First-principles data

Li3GeTeSe2 (space group P2_1/c) by r²SCAN+rVV10 -> volume per atom 22.3 Å^3/atom
BiSn5Se6 (space group C2/m) by rev-vdW-DF2 -> volume per atom 27.6 Å^3/atom